DFT results

[DFT (LDA)] ordered Ba0.2Sr0.8O in #12 (remark: doubtful: it includes the strain energy of another functional's geometry): formation energy per atom = -3.18 eV/atom
[r2SCAN+SOC] PtAgCu6 in #123, neutral missing Ag atom, 32-atom cell, μi = μi(pure element): defect formation enthalpy ΔHf = 1.36 eV
[PBEsol+DMFT] Ba3NiO4 in R-3c, Se substituting for Ni, 1 in 4: largest local d moment surviving at long times in the paramagnet = 1.892 μ_B, largest instantaneous d-shell magnetic moment = 1.934 μ_B
[DFT (r2SCAN)] Ca2MgAg3Al4 in P-4m2, neutral Al-on-Ag antisite (5-fold site), 30-atom cell: density of states within about 0.4 eV of the Fermi energy = 0.436 states/eV per atom
[PBEsol+U] Mg3V2O8 in Cmce, Ti substituting for Mg (site 2 of 2), 1 in 6: net spin magnetization integrated over the cell = 2 μ_B, largest local spin magnetic moment μ_spin = 0.958 μ_B
[DFT (PBEsol)] ordered AlP0.5As0.5 in #166: formation energy per atom = -0.30 eV/atom
[DFT (PBEsol)] V3Ir5 in Amm2, Ag substituting for Ir (site 2 of 3), 1 in 20: substitution energy E_sub = 1.81 eV
[MACE-MPA-0 (machine-learned potential)] Ca2Rh2Zn in #15: G_VRH = 24.56 GPa, E_Hill = 64.65 GPa, Poisson's ratio (Voigt–Reuss–Hill average) = 0.316, polycrystalline longitudinal elastic wave velocity vl = 4.061 km s⁻¹, S-wave velocity of the polycrystalline material = 2.106 km s⁻¹, Debye temperature from elastic constants = 254.1 K
[evGW0@PBEsol] BaCa2MgSi2O8 in #147, substitutional S on the O site (4-fold site), doped with 12.5% sulfur: calculated widest gap in the density of states around EF = 6.553 eV, calculated HOMO-LUMO gap = 6.553 eV
[r2SCAN+rVV10] In3Ga2As4Sb (11-20) in #160, slab thickness = 8.5 Å: IP = 5.11 eV
[r2SCAN+SOC] Ti2TaSi6 in C222, (001) surface, 6.5 Å film: density of states within about 0.2 eV of the Fermi energy = 0.875 states/eV per atom
[hybrid DFT (HSE06)] Nb5Te4 (1 0 1) in #87, slab thickness = 10.3 Å: calculated band gap = 0.00 eV
[DFT (LDA)] Sc4HfAl2 in #166 (remark: doubtful: it includes the strain energy of another functional's geometry): formation energy per atom = -0.21 eV/atom
[DFT (LDA)] ScCu5 in P6/mmm, Zn substituting for Cu (6-fold site), 1 in 30 (remark: doubtful: it includes the strain energy of another functional's geometry): substitution energy E_sub = -0.23 eV
[r2SCAN+SOC] AgCrTe2 in R-3m, (11-20) surface, 3.9 Å film: magnetic moment per atom = 0.76 μB/atom
[DFT (r2SCAN)] RbKCuAs in #11, substitutional Ca on the Rb site, 1 of 8 replaced: substitution energy E_sub = 0.64 eV